We ran DFT-PBEsol on a neutral Se vacancy (Vac_Se) (site 3 of 3) in a sheet of V2Se3 (vanadium-rich, 30 atoms/cell) and found that its formation energy E_f is 0.89 eV. When a neutral Hg vacancy (VHg) (next to 2 S and 2 Te) in triclinic Cd2Hg2STe3 in P1 (32-atom supercell, elemental reference states) is calculated with DFT-HSE06 (remark: doubtful: it includes the strain energy of another functional's geometry), the formation energy E_f is 2.34 eV.